Calculated properties

| formula | symmetry | system | functional | remark | result |
|---|---|---|---|---|---|
| (0001)-oriented β-Si3N4 covered by NH2 and NH species at respective areal densities of 6.0 and 6.0 per nm² | - | etch step (*N)2(*NH)SiF + NH3(g) → (*N)2SiF(NH2)···*NH2 (NH3 adding across the Si-N back bond (to *NH)), 1.50 nm² supercell | r2SCAN+rVV10 | charges from the smooth valence density | Bader charge of the reacting Si atom at the transition state 3.12 e; Bader charge of the reacting H atom at the transition state 0.52 e |
| aluminum- and fluorine-doped tetragonal HfO2 (space group P42/nmc) with Al on 3.12% of the cation sites and F on 1.56% of the anion sites | - | fully relaxed, single Hf31AlO63F SQS | r2SCAN+rVV10 | the tetragonal cell is distorted, and is tetragonal only on average; the atoms moved further after the cell was relaxed, which leaves some stress | volume per cation site 32.95 Å³ |
| cleavage of the Ge–Ge bond in Ge(GeH3)(OH)2-GeH3 (Ge cluster model) by HCl in aqueous solution | - | with 3 extra waters treated explicitly, 1 mol L⁻¹ preassembled etchant, direct pathway involving no adduct | LC-ωPBE-D3(BJ)/SMD//B3LYP-D4 | this method missed its lab check | Gibbs energy of the reactant complex relative to the separated reactants (25 °C) 3.9 kJ/mol; Gibbs energy of the first transition state relative to the separated reactants (Ge-Cl forms and Ge-Ge breaks, 25 °C) 141.3 kJ/mol; Gibbs energy of the intermediate relative to the separated reactants (with the bond broken and a new group on the center, 25 °C) 134.8 kJ/mol; Gibbs energy of the product complex relative to the separated reactants (25 °C) -12.4 kJ/mol |
| reaction Ru(cymene)(chd)(g) + 16 O2(g) → Ru(s) + 16 CO2(g) + 11 H2(g) | - | chd: 1,3-cyclohexadiene, cymene: p-cymene | RPBE//rev-vdW-DF2 | this method missed its lab check, putting depositions too far uphill | electronic reaction energy -61.58 eV; reaction free energy with each gas at 1 bar (200 °C) -68.71 eV; reaction free energy with each gas at 1 bar (300 °C) -69.86 eV; reaction free energy with each gas at 1 bar (400 °C) -71.05 eV |
| wurtzite gallium(III) nitride | P6_3mc | Ga_N, charge +1, spin 3/2, about C3v symmetry, nucleus: Ga with 3 N at 1.92 Å and 1 Ga at 2.33 Å, 2.33 Å from the atom with the most spin, mean of 3 alike | r2SCAN on HSE06 geometries | - | quadrupole coupling eQVzz/h of ⁶⁹Ga 30.4 MHz; net spin on the atom (in its Voronoi cell) 0.199 electrons |
| polar orthorhombic (Pca21) Hf0.5Zr0.5O2 with Ge on 6.25% of the cation sites | - | stress-free, one quasi-random Hf15Zr15Ge2O64 cell, uniform polarization reversal with oxygen crossing the cation planes, through Pbcm | HSE06 on r2SCAN+rVV10 geometries | - | calculated band gap (at the transition state) 5.25 eV |
| AlN(0001) with a mixed 3:1 NH2:NH3 termination, one group on every top Al atom | - | reaction Ru(dmbd)(CO)3 → Ru(dmbd)(CO)2* + CO (Ru(dmbd)(CO)3 = tricarbonyl(2,3-dimethylbutadiene)ruthenium), 1.00 nm² surface unit cell | HSE06-D3(BJ)//r2SCAN+rVV10 | not checked against measurements; the polar slab has an unscreened field | reaction energy (from the separated reactants to the adsorbed products) 0.60 eV; reaction energy (from the separated reactants to the separated products) 0.82 eV; reaction energy (from the separated reactants to the separated products, with the surface annealed) 0.59 eV; desorption energy of the gaseous product 0.22 eV |
| HF adsorbed on α-cristobalite SiO2(101) with 4.9 × 10¹⁴ single silanols per cm² | - | non-dissociative adsorption, θ = 0.61 nm⁻² | r2SCAN+rVV10 | - | net Bader charge on the adsorbate -0.04 e; vacuum level shift on adsorption 0.08 eV |
| gaseous Cu(NH2)2 | - | name: diamidocopper | B2GP-PLYP-D3(BJ)//ωB97X-D3(BJ) | not checked against measurements; the double hybrid and the other functionals disagree | vertical ionization energy 7.29 eV; vertical electron affinity 2.25 eV; adiabatic electron affinity 2.56 eV |
| gas-phase ion-pair formation e⁻ + WO2(OMe)2 → WO2(OMe)⁻ + OCH3⁺ (rearranged) + e⁻ | - | - | B2GP-PLYP-D3(BJ)//ωB97X-D3(BJ) | not checked against measurements | thermochemical threshold energy at 0 K 9.93 eV |
| gas-phase dissociative electron attachment e⁻ + CMe4 → CH2tBu⁻ + H | - | parent molecule: neopentane | B2GP-PLYP-D3(BJ)//ωB97X-D3(BJ) | not checked against measurements | thermochemical threshold energy at 0 K 4.23 eV |
| low-density amorphous InGaZnO4 (5.24 g/cm³) | - | O atom (bonded to 1 In, 1 Ga and 1 Zn; to 1 In, 1 Ga and 2 Zn without the defect; 2.56 Å from the defect) at an O vacancy holding two H (charge +2; as one H on metal and a hydroxyl; the missing O was bonded to 2 Ga and 2 Zn; nearest metals Ga at 1.8 Å, Ga at 1.9 Å, Zn at 2.6 Å, Zn at 3.4 Å and Zn at 3.6 Å) | LAK on r2SCAN geometries | such values missed their lab check; a learned potential made the glass; includes a lasting rearrangement of the glass | quadrupole coupling C_Q of ¹⁷O 3.16 MHz |